Calculated properties

formula	space group	functional	result
orthorhombic Al2Cu3La	#63	r²SCAN	nearest neighbours (Cu–Al) 2.46 Å; nearest neighbours (Cu–Cu) 2.47 Å; nearest neighbours (La–Cu) 3.10 Å
tetragonal Sn2GaLa5	#140	r²SCAN	nearest neighbours (Ga–Ga) 3.24 Å; nearest neighbours (La–La) 3.24 Å; nearest neighbours (La–Ga) 3.28 Å; nearest neighbours (La–Sn) 3.30 Å
orthorhombic Al5Ag5La2	#47	r²SCAN	nearest neighbours (Ag–Al) 2.70 Å; nearest neighbours (La–Ag) 3.14 Å
Sr5Pt3	P4/ncc	r²SCAN	nearest neighbours (Sr–Pt) 3.08 Å